Simulation summary

tetragonal YMn4Si2 (P4_2/mnm) was studied in r²SCAN, where its site-averaged Mn spin moment (incl. induced contributions) equals 3.41 μB. Within r2SCAN+U, NiCrSbO6 (P42nm) is found to have a site-averaged Ni spin moment (incl. induced contributions) of 2 μB and a site-averaged Cr spin moment (incl. induced contributions) of 1 μB. Within r2SCAN+U, K2CrSnF6 (C2/m) is found to have a site-averaged Cr spin moment (incl. induced contributions) of 4 μB. Within r2SCAN+U, tetragonal Ca2NiF6 (P4_2/mnm) is found to have a site-averaged Ni spin moment (incl. induced contributions) of 2 μB. monoclinic MnWMoO6 (Pc) was studied in r2SCAN+U, where its site-averaged Mn spin moment (incl. induced contributions) equals 5 μB and its site-averaged Mo spin moment (incl. induced contributions) equals 2 μB. Within r²SCAN, tetragonal VCrRu (P4/nmm) (remark: With all its spins parallel, the crystal lies 65 meV per spin above this order in r2SCAN, which is far less than in the model. So its spins don't follow the model, and none of these values can be relied on) is found to have a site-averaged V spin moment (incl. induced contributions) of 0.43 μB and a site-averaged Cr spin moment (incl. induced contributions) of 1.85 μB. YCoH4 (Cmcm) was studied in r²SCAN, where its site-averaged Co spin moment (incl. induced contributions) equals 1.52 μB. Within r²SCAN, tetragonal SrGdCrO4 (I4mm) is found to have a site-averaged Gd spin moment (incl. induced contributions) of 6.99 μB and a site-averaged Cr spin moment (incl. induced contributions) of 2.91 μB. Within r²SCAN, K4RuO4 (I4/m) is found to have a site-averaged Ru spin moment (incl. induced contributions) of 2 μB. Within r2SCAN+U+rVV10, monoclinic KLiFe2Cl8 (C2/m) is found to have a site-averaged Fe spin moment (incl. induced contributions) of 5 μB. Within r2SCAN+U, rhombohedral Li3Cr3SiO8 (R-3m) is found to have a site-averaged Cr spin moment (incl. induced contributions) of 3 μB. Within r2SCAN+U, 2H-CuFeO2 (P63/mmc) is found to have a site-averaged Fe spin moment (incl. induced contributions) of 5 μB.